MoTa2NbC4 (Pmmm) by HISS → density of states within about 0.2 eV of the Fermi level 0.320 states/eV per atom
SrYSi$_{4}$ (I$\bar{4}$m2, #119), constrained to the SrYAl$_{4}$ lattice by MS-B86bl → density of states within about 0.2 eV of the Fermi level 0.433 states/eV per atom
Zr$_{2}$SnAsTe$_{2}$ (P$\bar{4}$m2, #115) by r²SCAN+D3(BJ) → density of states within about 0.2 eV of the Fermi level 0.346 states/eV per atom
infinite-layer CaCuO$_{2}$ by PBEsol → density of states within about 0.2 eV of the Fermi level 0.173 states/eV per atom, mean Fermi velocity 6.768 10⁵ m/s
Ga$_{3}$AlP$_{2}$Sb$_{2}$ (P3m1, #156), +2% uniaxial deformation along [11$\bar{2}$0] by LDA → density of states within about 0.2 eV of the Fermi level 0.055 states/eV per atom
Hf$_{3}$WC$_{4}$ (Pm$\bar{3}$m, #221) by r2SCAN → density of states within about 0.2 eV of the Fermi level 0.277 states/eV per atom, shear modulus (Hill average) 203.1 GPa, Young's modulus (Hill average) 492.2 GPa, elastic constant C11 575.0 GPa, elastic constant C12 139.3 GPa, elastic constant C44 193.8 GPa
TiRuCu$_{4}$ (F$\bar{4}$3m, #216), constrained to the TiAgCu$_{4}$ lattice by r2SCAN → density of states within about 0.2 eV of the Fermi level 1.033 states/eV per atom, Drude plasma energy (mean over directions) 2.313 eV, resistivity times mean free path, ρλ (mean over directions) 17.07 10⁻¹⁶ Ω m²
GeSi$_{8}$C (R3m, #160) by r2SCAN → density of states within about 0.2 eV of the Fermi level 0.042 states/eV per atom